Calculated properties

Compound; Symmetry; System; Method; Remark; Result
WAg3; Pmmm, #47; -; SG4; -; volume 16.3 Å³/atom
Ti3GaC; Pm-3m, #221; -; BEEF-vdW; -; density of states within about 0.4 eV of the Fermi level 0.704 states/eV per atom
SF6; Im-3m, #229; under an applied pressure of 8 GPa; DD-PBE0; -; calculated band gap 14.20 eV
Sc2ZnO4; R3m, #160; -; LDA; -; mean electron mass 0.77 m_e
SrPt2GeAl; I-4m2, #119; -; MS0; -; density of states within about 0.2 eV of the Fermi level 0.443 states/eV per atom
Cu2CdSnTe4; I-42m; -0.8% uniaxial strain along [001]; revPBE0; -; calculated band gap 1.37 eV
GdAuZn2Ga; I-4m2, #119; -; HSE06; -; calculated band gap 0.00 eV
RbLiCdO2; C2/m, #12; -; r²SCAN; -; "lowest optical phonon at the zone centre (negative if imaginary) 49.32 cm⁻¹; mean electronic relative permittivity 3.534; long-wavelength refractive index (mean over directions) 1.880"
AgCd2GaO4; I-42m, #121; -; MACE-MPA-0 (machine-learned potential); -; energy of formation -1.23 eV/atom
WPt2Cu; P4/mmm, #123; under biaxial strain of +1.5% in the (100) plane, other dimensions fixed; rev-vdW-DF2; -; "density of states within about 0.2 eV of the Fermi level 0.483 states/eV per atom; mean Fermi velocity 5.316 10⁵ m/s; energy relative to the unstrained cell 10.24 meV/atom; mean in-plane stress, positive in tension 7.455 GPa"
LiCo2Si; Fm-3m, #225; at the lattice parameters of MnCo2Si; AM05; -; "density of states within about 0.2 eV of the Fermi level 0.703 states/eV per atom; mean Fermi velocity 3.328 10⁵ m/s; largest spin moment on one atom 0.000 μB"
TaRh; Pnma, #62; -; r²SCAN; -; "density 14.80 g/cm³; mean distance to the nearest neighbour 2.650 Å; lattice constant a 5.248 Å; lattice constant b 4.442 Å; lattice constant c 5.463 Å; mean distance from the Rh site to its 12 nearest neighbours 2.822 Å"
CaCuP; P63/mmc; -; r2SCAN+D3(BJ); doubtful: it includes the strain energy of another functional's geometry; energy of formation -1.01 eV/atom
SrCaO2; R-3m; -; PBEsol+D3(BJ); -; hole mass (harmonic mean over directions) 0.809 m_e
MgGaAl; I4mm, #107; -; PET-MAD-S 1.6 (machine-learned potential); -; bulk modulus 55 GPa
Pb3S2BrCl; Cm, #8; -; LDA; -; calculated smallest direct gap 1.194 eV